Simulation summary

When Tb2Tl (Pmmn) is calculated with DFT-r2SCAN, the mean atoms-in-molecules (AIM) charge on Tb is 1.05 e and the mean atoms-in-molecules (AIM) charge on Tl is -2.10 e.

We ran DFT-r2SCAN on manganese nickel copper antimonide (Mn$_2$NiCuSb$_2$) (R3m) and found that its mean atoms-in-molecules (AIM) charge on Mn is 0.82 e, its mean atoms-in-molecules (AIM) charge on Ni is -0.58 e, its mean atoms-in-molecules (AIM) charge on Cu is -0.43 e and its mean atoms-in-molecules (AIM) charge on Sb is -0.32 e.

We ran r2SCAN+rVV10 on C$_{21}$H$_{23}$NO$_5$S (P1) and found that its mean atoms-in-molecules (AIM) charge on C is 0.21 e, its mean atoms-in-molecules (AIM) charge on H is 0.07 e, its mean atoms-in-molecules (AIM) charge on O is -1.10 e, its mean atoms-in-molecules (AIM) charge on N is -0.63 e and its mean atoms-in-molecules (AIM) charge on S is 0.12 e.

We ran r2SCAN+rVV10 on YAlSe3 (Cm) and found that its mean atoms-in-molecules (AIM) charge on Y is 1.95 e, its mean atoms-in-molecules (AIM) charge on Al is 2.22 e and its mean atoms-in-molecules (AIM) charge on Se is -1.39 e.

We ran DFT-r2SCAN on ZrRhZn$_4$ intermetallic (F$\bar{4}$3m) and found that its mean atoms-in-molecules (AIM) charge on Zr is 1.51 e, its mean atoms-in-molecules (AIM) charge on Rh is -0.80 e and its mean atoms-in-molecules (AIM) charge on Zn is -0.18 e.

We ran DFT-r2SCAN on Pt$_5$Bi$_2$ intermetallic (C2/c) and found that its mean atoms-in-molecules (AIM) charge on Pt is -0.35 e and its mean atoms-in-molecules (AIM) charge on Bi is 0.86 e.

We ran DFT-r2SCAN on ZrNi$_9$Al$_2$ intermetallic (P4/mmm) and found that its mean atoms-in-molecules (AIM) charge on Zr is 1.56 e, its mean atoms-in-molecules (AIM) charge on Ni is -0.62 e and its mean atoms-in-molecules (AIM) charge on Al is 2.00 e.

We ran DFT-r2SCAN on strontium titanium vanadium oxide (SrTiV$_2$O$_8$) (C2/c) and found that its mean atoms-in-molecules (AIM) charge on Sr is 1.70 e, its mean atoms-in-molecules (AIM) charge on Ti is 2.41 e, its mean atoms-in-molecules (AIM) charge on V is 2.27 e and its mean atoms-in-molecules (AIM) charge on O is -1.08 e.

When lutetium metaphosphate (Cc) is calculated with DFT-r2SCAN, the mean atoms-in-molecules (AIM) charge on Lu is 2.36 e, the mean atoms-in-molecules (AIM) charge on P is 3.91 e and the mean atoms-in-molecules (AIM) charge on O is -1.56 e.

We ran r2SCAN+rVV10 on C$_{11}$H$_{11}$N$_5$O$_7$ (P$\bar{1}$) and found that its mean atoms-in-molecules (AIM) charge on C is 0.41 e, its mean atoms-in-molecules (AIM) charge on H is 0.13 e, its mean atoms-in-molecules (AIM) charge on O is -0.60 e and its mean atoms-in-molecules (AIM) charge on N is -0.34 e.

When Ba6TeSe3Cl2 (C2/m) is calculated with r2SCAN+rVV10, the mean atoms-in-molecules (AIM) charge on Ba is 1.33 e, the mean atoms-in-molecules (AIM) charge on Te is -1.52 e, the mean atoms-in-molecules (AIM) charge on Se is -1.53 e and the mean atoms-in-molecules (AIM) charge on Cl is -0.93 e.

We ran DFT-r2SCAN on barium silver gallium germanide (BaAgGaGe$_2$) (I$\bar{4}$m2) and found that its mean atoms-in-molecules (AIM) charge on Ba is 1.26 e, its mean atoms-in-molecules (AIM) charge on Ag is -0.28 e, its mean atoms-in-molecules (AIM) charge on Ga is 0.08 e and its mean atoms-in-molecules (AIM) charge on Ge is -0.53 e.

When calcium bismuth fluoride (CaBi$_2$F$_{11}$) (Ibam) is calculated with DFT-r2SCAN, the mean atoms-in-molecules (AIM) charge on Ca is 1.75 e, the mean atoms-in-molecules (AIM) charge on Bi is 2.84 e and the mean atoms-in-molecules (AIM) charge on F is -0.68 e.

We ran DFT-r2SCAN on Sr2YVO6 (C2/m) and found that its mean atoms-in-molecules (AIM) charge on Sr is 1.62 e, its mean atoms-in-molecules (AIM) charge on Y is 2.17 e, its mean atoms-in-molecules (AIM) charge on V is 2.41 e and its mean atoms-in-molecules (AIM) charge on O is -1.31 e.

We ran r2SCAN+rVV10 on Eu(SH)I (P63mc) and found that its mean atoms-in-molecules (AIM) charge on Eu is 1.51 e, its mean atoms-in-molecules (AIM) charge on H is -0.01 e, its mean atoms-in-molecules (AIM) charge on S is -0.76 e and its mean atoms-in-molecules (AIM) charge on I is -0.75 e.

We ran DFT-r2SCAN on Sr6V9O2S22 (P-1) and found that its mean atoms-in-molecules (AIM) charge on Sr is 1.60 e, its mean atoms-in-molecules (AIM) charge on V is 1.60 e, its mean atoms-in-molecules (AIM) charge on O is -1.15 e and its mean atoms-in-molecules (AIM) charge on S is -0.99 e.